Crystal & Space group & System & Functional & Calculated E$_{g}$ (direct) [eV] \\
\hline
C12H4Br4O2 & P21/c & at 2 GPa & HSE06+D3(BJ) & 1.630 \\